Si3CSn2 [Cm], (010) surface, 7.7 Å film
functional: DFT-r2SCAN
surface energy: 1.16 J/m2

Ti-Nb-Ru compound Ti3NbRu4 [P4/mmm], (110) slab, 8.7 Å film
functional: DFT-PBEsol
surface energy: 2.68 J/m2

Mg-Pd-Ga compound MgPd6Ga8 [R-3], (10-11) slab, 11.8 Å film
functional: DFT-HSE06
remark: doubtful: it includes the strain energy of another functional's geometry
surface energy: 1.27 J/m2

manganese silicide Mn5Si [P-62m], (10-10) slab, 3.7 Å film
functional: DFT-r2SCAN
remark: doubtful: the cell isn't fully relaxed
surface energy: 1.03 J/m2